amorphous InGaZnO₄ (a-InGaZnO₄), Zn atom (bonded to 4 O; 2.99 Å from the defect) at an O vacancy (charge +2; the missing O was bonded to 1 In, 1 Ga and 1 Zn; nearest metals In at 1.7 Å, Zn at 2.1 Å, Zn at 3.0 Å, Ga at 3.1 Å and Ga at 3.4 Å) | HSE06 on r2SCAN geometries (remark: such values missed their lab check; a learned potential made the glass; includes a lasting rearrangement of the glass) | quadrupole coupling C_Q of ⁶⁷Zn: 22.7 MHz